First-principles data

crystal & symmetry & case & theory & result \\
\hline
K2TaSbO6 & R-3 & on the lattice of Ag2TaSbO6 & SCAN & calculated Eg (direct) 3.533 eV \\
ZrSnSe4 & P2/m & (100) plane strained biaxially by +1.5% & PBE+D3(BJ) & volume 25.6 Å³ per atom \\